First-principles data

| formula | space group | method | result |
|---|---|---|---|
| ReEr2C2 | Pnma | DFT (r2SCAN) | unscreened plasma energy of free electrons 2.67 eV; least unscreened plasma energy over polarisations 2.31 eV; lowest plasmon 18.14 eV; sunlight absorbed by an opaque piece 54 %; daylight through a 10 nm film 32 %; width of hyperbolic range 0.00 eV |
| Ti2NbSe4 | C2/m | DFT (r2SCAN) | plasma frequency 1.84 eV; rms Fermi velocity 2.65 ×10⁵ m/s; resistivity times mean free path 41.7 ×10⁻¹⁶ Ω m²; lowest plasma frequency 1.11 eV; highest plasma frequency 2.30 eV; resistivity times mean free path along best axis 27.8 ×10⁻¹⁶ Ω m² |
| PaTlRbBr6 | P-31c | r2SCAN+rVV10 | electron density of states mass 13 m_e; effective density of conduction states at 300 K 1.2e+21 per cm³; distance to the next conduction band of its spin 0.00 eV; distance to the conduction bottom of the other spin 0.41 eV; hole density of states mass 21 m_e; effective density of valence states at 300 K 2.4e+21 per cm³ |
| IrZrYO6 | P-31c | DFT (r2SCAN) | electrons per atom (filled shells, O 2p) 4.9; band centre from the valence band top (filled shells, O 2p) -3.57 eV |
| InSr3O | C2/m | r2SCAN+rVV10 | colour CIELAB (L*) 72; colour CIELAB (a*) -6; colour CIELAB (b*) 15; colour CIELAB (C*) 16 |
| C9H9ClCuN5 | P-1 | r2SCAN+rVV10 | elastic constant (C45) -6.9 GPa; elastic constant (C46) 3.7 GPa; elastic constant (C56) -5.2 GPa |
| Cu2VO7As | Cm | hybrid DFT (HSE06) | sizes of the largest moments within atomic spheres (Cu) 0.76 μB |
| GdSb2O4I | P4/mmm | DFT (r2SCAN) | electrons per atom (filled shells, Sb 5p) 1.5; band centre from the valence band top (filled shells, Sb 5p) -4.52 eV; electrons per atom (filled shells, O 2p) 5.0; band centre from the valence band top (filled shells, O 2p) -3.91 eV; electrons per atom (filled shells, I 5p) 5.4; band centre from the valence band top (filled shells, I 5p) -1.64 eV |
| ordered CaTe0.75S0.25 | P2/c | r2SCAN+rVV10 | distance to the next valence band 0.01 eV |
| Cu2AgGa2 | Cmmm | DFT (r2SCAN) | nearest neighbours (Cu–Ga) 2.50 Å; nearest neighbours (Cu–Ag) 2.69 Å |
| ordered K0.5Na0.5AsO3 | C2/c | DFT (r2SCAN) | electron mass (at 7° from c) 0.48 m_e; electron mass (along b) 0.60 m_e; electron mass (at 7° from the normal to the bc plane) 0.63 m_e |
| Gd2H2I3Cl | P3m1 | r2SCAN+rVV10 shifted to the HSE06 gap | refractive index at 589 nm (across c) 2.24; refractive index at 589 nm (along c) 2.19 |
| Zr2SrN3 | Immm | DFT (r2SCAN) | resistivity times mean free path along worst axis 32.2 ×10⁻¹⁶ Ω m² |
| ZnThN2 | R-3m | r2SCAN shifted to the HSE06 gap | refractive index at long wavelengths 2.40; electronic permittivity 5.76; refractive index at 589 nm 2.54; birefringence at long wavelengths 0.097; birefringence at 589 nm 0.142; Abbe number 13 |
| In3Pd2IrY3 | P-62m | DFT (r2SCAN) | formation energy -0.85 eV per atom |
| NbCs2F6 | Cmcm | DFT (r2SCAN) | energy above hull 0.0 meV/atom; cohesive energy 4.73 eV/atom; density 4.51 g/cm³ |
| Pb7Br2F12 | P-6 | DFT (r2SCAN) | electrons per atom (filled shells, F 2p) 5.6; band centre from the valence band top (filled shells, F 2p) -2.89 eV |
| CrO | Cccm | r2SCAN+U | shear modulus 38.8 GPa; Young's modulus 107 GPa; Poisson ratio 0.38; density 4.80 g/cm³; hydrostatic bulk modulus 140 GPa; universal anisotropy index 3.9 |
| La7PS5 | Cmcm | r2SCAN+rVV10 | resistivity times mean free path along worst axis 51.7 ×10⁻¹⁶ Ω m² |
| sodium zinc arsenate (NaZnAsO4) | P63 | DFT (r2SCAN) | hole mass (in the ab plane) 28 m_e; hole mass (along c) 3.8 m_e |
| GaNaS3 | P21 | DFT (r2SCAN) | electron mass (along b) 0.51 m_e; electron mass (at 17° from [101]) 0.55 m_e; electron mass (at 7° from [10−1]) 0.70 m_e |
| TaHfSi2As2 | P4mm | DFT (r2SCAN) | electrons per atom (filled shells, Hf 5d) 3.2; band centre from the Fermi level (filled shells, Hf 5d) -2.90 eV; electrons per atom (filled shells, Ta 5d) 4.1; band centre from the Fermi level (filled shells, Ta 5d) -3.07 eV; electrons per atom (filled shells, Si 3p) 2.8; electrons per atom (filled shells, As 4s) 1.6 |
| Cs5H2F3 | C2/m | r2SCAN+rVV10 | mean Bader charge (Cs) 0.84 e; mean Bader charge (H) -0.77 e; mean Bader charge (F) -0.88 e |
| Y3Mg4Ni4 | Immm | DFT (r2SCAN) | formation energy -0.19 eV per atom |